SZr3(110) slab (I-4, no. 82), 15.2 Å film by GGA-PBEsol → γ_surf 1.70 J/m²
CdSeTe2Zn2(100) slab (I-4m2, no. 119), 8.6 Å film by r2SCAN meta-GGA → ionisation energy 5.45 eV